## cubic CuSn$_2$ (#225), using the IrSn$_2$ cell parameters
HSE06 results
remark: doubtful
electronic density of states near the Fermi level (within about 0.2 eV): 0.423 states/eV per atom
average band velocity magnitude at E$_F$: 12.14 10⁵ m/s

## hexagonal BaPd$_2$Si (#194), using the BaCu$_2$Si cell parameters
r2SCAN results
electronic density of states near the Fermi level (within about 0.2 eV): 0.560 states/eV per atom

## orthorhombic MnPt$_4$CoNi$_3$ (#44)
PBEsol results
electronic density of states near the Fermi level (within about 0.2 eV): 1.065 states/eV per atom
spin polarisation near the Fermi level: -34.64 %
largest single-site spin moment (m$_{max}$): 3.209 Bohr magnetons

## Co3CeB2 (P6/mmm, no. 191), (0001) biaxial strain, ε = +1%
PBEsol+SOC results
electronic density of states near the Fermi level (within about 0.2 eV): 0.662 states/eV per atom

## monoclinic Mo$_2$NbTe$_6$ (#12)
optB88-vdW results
electronic density of states near the Fermi level (within about 0.2 eV): 0.284 states/eV per atom

## cubic MgZr$_3$C (#221)
MS1 results
electronic density of states near the Fermi level (within about 0.2 eV): 0.495 states/eV per atom

## tetragonal Mn$_4$NiAl$_5$ (#123)
vdW-DF-C09 results
electronic density of states near the Fermi level (within about 0.2 eV): 0.513 states/eV per atom
spin polarisation near the Fermi level: -32.45 %
largest single-site spin moment (m$_{max}$): 2.146 Bohr magnetons

## tetragonal Fe$_4$RhGa$_5$ (#123)
LDA results
electronic density of states near the Fermi level (within about 0.2 eV): 0.901 states/eV per atom
spin polarisation near the Fermi level: -59.67 %
largest single-site spin moment (m$_{max}$): 0.686 Bohr magnetons